DFT results

r2SCAN+D4+SOC gives CaLa2AgAu5 (Amm2) (remark: doubtful: it includes the strain energy of another functional's geometry) an enthalpy of mixing ΔH_mix from the P6/mmm end members CaLa2Ag6 and CaLa2Au6 of -17.32 meV/atom.